1. HfTa4Nb5 [P4/mmm]: HSE06 computed E_gap 0.00 eV
2. orthorhombic Cu5PtSc6 [Cmmm]: rMS-RPBEl computed E_gap 0.00 eV
3. orthorhombic GeRh5Sc6 [Immm]: LDA computed E_gap 0.00 eV
4. Mo4Se7S [R3m], sheet, 2 layers: HSEsol computed E_gap 1.80 eV